Computed values

compound  symmetry  system  functional  remark  result
triclinic NaInSb  #1  Na_{i}^0, 36-atom cell, from the pure elements  r²SCAN+rVV10+SOC  doubtful: it includes the strain energy of another functional's geometry  defect formation energy -0.5 eV
orthorhombic silica  #58  N_{O} (site 1 of 3), 6.25% N  TASK  -  net spin moment of the cell 1 μB; largest spin moment on one atom 0.614 μB
Si3Ge2Sn  Cm  (010) surface, 6.0 Å film, hydrogen-capped  sX-LDA  -  calculated band gap 1.6 eV
(100)-oriented tetragonal SnHg3S4 surface  #121  15.0 Å film  optB88-vdW  doubtful: it includes the strain energy of another functional's geometry  surface energy 0.7 J/m2
trigonal NbWAlC  #164  Al_{Nb}^0, 32-atom cell, from the pure elements  r²SCAN+rVV10  doubtful: it includes the strain energy of another functional's geometry  defect formation energy 1.6 eV
triclinic CuC3NH4I  #2  2D slab, 1 layer  SOGGA  -  ionization energy 4.3 eV
(010)-oriented monoclinic BaCaFeN2 surface  #12  4.9 Å film  PBEsol+SOC  not the ground state  calculated band gap 0.0 eV
La2PdNi3Ga4  P-4m2  neutral Ni-on-La antisite, 30-atom cell  DFT (r2SCAN)  -  density of states within about 0.4 eV of the Fermi level 0.646 states/eV per atom
Zr3Ta2C5  -  film, in (100) orientation,, about 14 Å thick ({211} on the underlying cubic axes)  DFT-PBEsol  -  calculated band gap 0.0 eV
cubic Ta2NbRu  #225  -  DFT (r2SCAN)  -  volume 17 Å³/atom
monoclinic Ta2NbSe6H3  #8  -  HSE06+D3  -  mean distance from Ta to its 3 nearest neighbours 1.964 Å; mean distance from Nb to its 3 nearest neighbours 1.952 Å
(100)-oriented tetragonal NaBTiO4 surface  #82  4.9 Å film  DFT (r2SCAN)  -  mean distance to the nearest neighbour 1.633 Å; distance between the film's outermost nuclei 3.344 Å; shortest distance between two atoms 1.444 Å